DFT results

Formula	System	Theory	Remark	Result
amorphous-phase SiO2	reaction Si-O + CH3OH → Si-OCH3 + H-O of one molecule with one Si-O bond, for one representative 1.61 Å Si–O bond, attacked Si coordinated by 4 O, leaving O by 2 Si, Si–O–Si angle 158°	r²SCAN+rVV10	this method missed its lab check on reaction energies; a learned potential made the glass	net reaction energy E_rxn (reference: molecule in vacuum and empty glass matrix, negative values favorable) 0.41 eV
amorphous InGaZnO4 generated with a cooling rate of 270 K/ps	In atom (with a share of the trapped electrons; neighbours O at 2.15, 2.20, 2.20, 2.21 and 2.56 Å; nearest metal In at 2.80 Å; 4.25 Å from the defect) at interstitial H (charge -1; as a hydroxyl; nearest metals Ga at 2.3 Å, Ga at 2.8 Å, In at 3.3 Å, In at 3.3 Å and In at 3.6 Å)	r2SCAN	such values missed their lab check, which had only other elements; a learned potential made the glass; metals trap two of the electrons, and in HSE06 such forms are almost never as stable as charge +1; the sign means little, as η is near 1	quadrupole coupling constant C_Q of ¹¹⁵In -111 MHz; η (EFG) 0.79